First-principles data

AlGa2As3 (I-4m2), biaxially strained by +1% in the (001) plane
functional: PBE
lattice constant a: 4.107 Å
lattice constant c: 17.11 Å

Ir3Hf (Pm-3m), neutral V(Hf), 32-atom supercell, Hf-rich conditions
functional: r²SCAN
formation energy: 6.65 eV

GeBiSbTe4 (R3m), 2D slab, N = 2 layers
functional: rev-vdW-DF2
remark: doubtful
electron affinity: 4.35 eV

WTa, (100) thin film, thickness of about 10 Å, with substitution of the outermost Ta by Mo
functional: PBEsol
mean distance to the nearest neighbour: 2.677 Å
height between the outermost atoms: 7.611 Å
distance from a replaced site to the nearest atom of the rest of the film: 2.636 Å

Cd3HgSTe3 (Pm), I substituting for Te (site 2 of 3), 1 in 12
functional: PBEsol
lattice constant a: 7.350 Å
lattice constant b: 4.532 Å
lattice constant c: 7.746 Å
mean distance from the doped site to its 4 nearest neighbours: 3.024 Å
change in volume per atom: 1.328 %

PbLi4Se2I2 (P4/mmm), neutral V(Se), 36-atom host supercell
functional: PBE
mean outward shift of the defect site's first shell of neighbours: 0.157 Å
largest shift of a host atom: 0.192 Å

4H-SnS2, N(S) (site 1 of 2), substituted fraction x = 1/16
functional: PBE+D3(BJ)
lattice constant a: 3.650 Å
lattice constant c: 11.53 Å
mean distance from the doped site to its 3 nearest neighbours: 2.216 Å
change in volume per atom: -1.796 %

Ba2Sb (I4/mmm)
functional: PET-OMAD-S (machine-learned potential)
volume: 41.2 Å³/atom

Ag3Pb3AuBi (Pmm2)
functional: revPBE
density of states within about 0.4 eV of the Fermi level: 0.374 states/eV per atom

(010) ZnCdBe2Te3Se surface (Cm), 8.2-Å-thick slab
functional: HSE06@PBE
electron affinity: 3.02 eV

(110) Co2MoTa3 surface (Fmm2), 8.5-Å-thick slab
functional: vdW-DF-cx
work function: 4.51 eV

MoPb2 (P6222), (0001) surface, 10.1 Å film
functional: PW91
remark: doubtful: it includes the strain energy of another functional's geometry
surface energy: -0.15 J/m2